## Ir2PtNi (I-4m2)
WC results
Fermi-surface average of vF: 3.398 10⁵ m/s

## Co2NiCu5 (C2/m)
v2-sregTM results
net magnetization: 0.5 μB per atom